Task: estimate the r2SCAN result for ScMgFe4 (F-43m).
Answer: site-resolved magnetic moment (Sc) -0.56 μB, site-resolved magnetic moment (Mg) -0.18 μB and site-resolved magnetic moment (Fe) 2.65 μB

Task: estimate the r2SCAN result for GaMoO₆Sc (P4₂nm).
Answer: effective mass of electrons in the (001) plane 2.4 mₑ and electron effective mass along c 1.1 mₑ

Task: estimate the r2SCAN result for Au₄InZn (P2₁/m).
Answer: calculated band gap 0.00 eV

Q: What does r2SCAN give for Sc2ZrRh3 (Cmmm)?
A: The mean Bader effective charge QB of Sc is 1.58 e, the mean Bader effective charge QB of Zr is 1.61 e and the mean Bader effective charge QB of Rh is -1.59 e.

Q: What does r2SCAN+rVV10 shifted to the HSE06 gap give for RbYbI3 (Pnma)?
A: The a-axis refractive index at 589 nm is 1.89, the refractive index at 589 nm for light polarized along b is 1.93 and the index of refraction along c at a wavelength of 589 nm is 1.89.

Task: estimate the r2SCAN+rVV10 shifted to the HSE06 gap result for Cs3OAt (P63/mmc).
Answer: calculated absorption onset relative to the band gap 0.20 eV, absorption threshold for vertical transitions at α = 10 μm⁻¹ 3.90 eV, absorption coefficient at 589 nm from direct transitions 0.00 per μm and photovoltaic efficiency limit of a 0.5 μm film from direct optical transitions 7.8 %

Q: What does r2SCAN+rVV10 give for Sc3CF3 (R-3)?
A: The calculated band gap is 0.00 eV.

Q: What does r2SCAN+rVV10 give for AlTe (aluminum monotelluride) (R3m)?
A: The number of 3p electrons per aluminum atom in filled states is 1.9, the number of 5s electrons per tellurium atom in filled states is 1.7, the tellurium 5s band centre (filled states only, valence band top at zero) is -11.56 eV, the number of 5p electrons per tellurium atom in filled states is 4.3 and the tellurium 5p band centre (filled states only, valence band top at zero) is -3.07 eV.